With r²SCAN+rVV10, we obtain for Rb9O2 [P21/m] a magnetisation of 0.006 T and a spin polarisation at Fermi level of 9 %.